Computed values

The (11-20) facet of trigonal ordered Cs1.5Rb0.5KSb [P3m1] (t_film = 12.3 Å) was studied in PBEsol, where its ionization potential equals 2.4 eV. Within PBEsol, a germanium substitutional on indium in tetragonal MgIn2Ga9 [P4/mmm] (1 in every 8 substituted) (remark: doubtful) is found to have a substitution energy of 0.2 eV.